{"compound": "tetragonal barium titanate", "system": "point defect Ru(Ba)", "method": "DD-RSH-CAM", "remark": "the perfect host is probably unstable at 0 K; less sure for a partly filled d or f shell", "transition level above valence band (+5/+2) [eV]": 1.49, "transition level below conduction band (+5/+2) [eV]": 2.86, "transition level above valence band (0/-1) [eV]": 3.43, "transition level below conduction band (0/-1) [eV]": 0.93}
{"compound": "the gas-phase ion-pair formation e⁻ + GaH → Ga⁺ + H⁻ + e⁻", "method": "CCSD(T)//ωB97X-D3(BJ)", "remark": "not checked against measurements", "thermochemical threshold energy at 0 K [eV]": 8.06}